Calculated properties

r2SCAN+U predicts that the (011) face of Co2(SeO3)F2 [#62] (O termination above Se, from the bulk band edges) has a valence band maximum below the vacuum level of 6.66 eV.

r²SCAN predicts that the (001) face of Hf3SiO8 [#121] (2 O termination above HfSi, from the bulk band edges) has a valence band maximum below the vacuum level of 8.03 eV.

r²SCAN predicts that the (100) face of Ag2Cu(NO3)4 [#2] (2 O (out of NO3) termination above NO, half a plane of O and N, from the bulk band edges) has a valence band maximum below the vacuum level of 6.98 eV.

HSE predicts that the (100) face of Ba3ZnON2 [#123] (half a plane of Ba2O termination above BaZnN2, from the bulk band edges) (remark: The ionisation energy lies outside the usual range, so it may be wrong) has a valence band maximum below the vacuum level of 1.79 eV.

r2SCAN+rVV10 gives the (010) face of V2Se9 [#15] (3 Se termination above 2 Se, from the bulk band edges) a valence band maximum below the vacuum level of 5.18 eV.

r²SCAN gives the (010) face of CuPt2S4 [#10] (Cu2S2 termination above Pt, from the bulk band edges) a valence band maximum below the vacuum level of 5.82 eV.

HSE gives the (11-23) face of huntite-type yttrium gallium borate [#155] (O termination above 2 O, from the bulk band edges) a valence band maximum below the vacuum level of 8.39 eV.

HSE predicts that the (01-12) face of Tl6TeO6 [#148] (TlO termination above Tl, from the bulk band edges) has a valence band maximum below the vacuum level of 5.09 eV.